According to r2SCAN+rVV10//rev-vdW-DF2, the elementary step HCN* + * → CN* + H* on NbSi2(10-12) with Si termination (remark: the same calculation in rev-vdW-DF2 missed its lab check; the surface itself rearranges; the barrier may be far too high, as the path may not begin at the reactant's lowest pose) has a reaction barrier measured from the adsorbed reactant of 1.19 eV and an E_TS − E(gas-phase reactant) of -1.12 eV.